{"formula": "InAlPAs", "sg": "R3m", "case": "on the lattice of InAlPSb", "xc": "DFT-PBEsol", "average nearest-neighbor distance ⟨d_NN⟩ [Å]": 2.573, "average As-site bond length (4 nearest neighbors) [Å]": 2.625}
{"formula": "CrMoB₄", "sg": "P6̄m2", "case": "on the lattice of WMoB4", "xc": "DFT-PBE", "average nearest-neighbor distance ⟨d_NN⟩ [Å]": 1.938, "average Cr-site bond length (10 nearest neighbors) [Å]": 2.290}
{"formula": "Pr₂O₃ (dipraseodymium trioxide)", "sg": "P3̄m1", "case": "+3% uniaxial strain along [1-100], other dimensions held", "xc": "DFT-PBEsol", "average nearest-neighbor distance ⟨d_NN⟩ [Å]": 2.365, "distance from praseodymium to the closest atom in its first coordination shell [Å]": 2.304, "longest Pr bond length in the first coordination shell [Å]": 2.685}
{"formula": "CoBr₂ (cobaltous bromide)", "case": "2D slab", "xc": "DFT-PBEsol", "average nearest-neighbor distance ⟨d_NN⟩ [Å]": 2.527, "out-of-plane distance between the outermost atoms [Å]": 2.852, "unit-cell parameter a [Å]": 3.613, "average Co-site bond length (6 nearest neighbors) [Å]": 2.527}
{"formula": "ordered PtGe₀.₅Si₀.₅", "sg": "P2₁", "case": "on the lattice of Ni2GeSi", "xc": "DFT (LDA)", "average nearest-neighbor distance ⟨d_NN⟩ [Å]": 2.332, "average Pt-site bond length (13 nearest neighbors) [Å]": 2.617}
{"formula": "In₂Al₅P₂Sb₅", "sg": "Cm", "case": "on the lattice of In2Ga5P2Sb5", "xc": "DFT-PBEsol", "average nearest-neighbor distance ⟨d_NN⟩ [Å]": 2.539, "average Al-site bond length (4 nearest neighbors) [Å]": 2.575}
{"formula": "Ga₆TeSe₂S₃", "case": "2D slab, -1.6% uniaxial strain along a shortest lattice vector", "xc": "DFT-r2SCAN", "average nearest-neighbor distance ⟨d_NN⟩ [Å]": 2.409, "out-of-plane distance between the outermost atoms [Å]": 4.878, "distance from selenium to the closest atom in its first coordination shell [Å]": 2.423, "longest Se bond length in the first coordination shell [Å]": 2.435, "in-plane lateral strain [%]": 0.432}
{"formula": "ordered Ge₀.₅Sn₀.₅O₂", "sg": "F4̄3m", "xc": "DFT-PBEsol", "remark": "doubtful", "average nearest-neighbor distance ⟨d_NN⟩ [Å]": 1.768}
{"formula": "monoclinic CoGe", "sg": "C2/m", "case": "+1.5% shear strain between [010] and [100]", "xc": "DFT-PBE", "average nearest-neighbor distance ⟨d_NN⟩ [Å]": 2.390, "distance from cobalt to the closest atom in its first coordination shell [Å]": 2.366, "longest Co bond length in the first coordination shell [Å]": 2.731}
{"formula": "ordered In₁.₅Al₀.₅O₃", "sg": "R3", "case": "on the lattice of Ga3AlO6", "xc": "DFT-PBEsol", "average nearest-neighbor distance ⟨d_NN⟩ [Å]": 1.852, "average In-site bond length (6 nearest neighbors) [Å]": 2.067}
{"formula": "NiAs-type iron monosulfide", "case": "on the lattice of FeSe", "xc": "DFT-PBEsol", "average nearest-neighbor distance ⟨d_NN⟩ [Å]": 2.467, "average S-site bond length (6 nearest neighbors) [Å]": 2.480}
{"formula": "2H-tungsten(IV) selenide", "sg": "P6₃/mmc", "case": "+1.6% biaxial strain in the (0001) plane, other dimensions held", "xc": "PBE+D3(BJ)", "average nearest-neighbor distance ⟨d_NN⟩ [Å]": 2.547, "distance from tungsten to the closest atom in its first coordination shell [Å]": 2.547, "longest W bond length in the first coordination shell [Å]": 2.547}
{"formula": "K2TaBiO6", "sg": "P4/mmm", "case": "on the lattice of K2TaNbO6", "xc": "DFT-r2SCAN", "average nearest-neighbor distance ⟨d_NN⟩ [Å]": 2.145, "average Bi-site bond length (6 nearest neighbors) [Å]": 2.023}
{"formula": "Sn₃CdO₄", "case": "2D slab", "xc": "DFT-PBEsol", "average nearest-neighbor distance ⟨d_NN⟩ [Å]": 2.161, "out-of-plane distance between the outermost atoms [Å]": 2.279, "unit-cell parameter a [Å]": 4.186, "lattice constant b [Å]": 7.186, "average Cd-site bond length (4 nearest neighbors) [Å]": 2.180}
{"formula": "CaFeOS", "sg": "Cmc2₁", "case": "-1.5% biaxial strain in the (001) plane, other dimensions held", "xc": "DFT-PBE", "average nearest-neighbor distance ⟨d_NN⟩ [Å]": 2.066, "distance from oxygen to the closest atom in its first coordination shell [Å]": 1.876, "longest O bond length in the first coordination shell [Å]": 1.876}
{"formula": "NbSiC₂", "sg": "R3m", "case": "+6.75% shear strain between [1-100] and [11-20]", "xc": "DFT-PBE", "average nearest-neighbor distance ⟨d_NN⟩ [Å]": 1.951, "distance from silicon to the closest atom in its first coordination shell [Å]": 1.904, "longest Si bond length in the first coordination shell [Å]": 1.960}